First-principles data

Crystal; Symmetry; System; Method; Isotropic part of the surface stress tensor (positive for tension) [N/m]
Y2Ni2Au; Cmmm; (010) surface, ending in half a plane of Au over Y; r²SCAN; 0.2
Mg3Pd4Ga; I4/mmm; (101) surface, ending in half a plane of Mg over Pd; r²SCAN; 1.7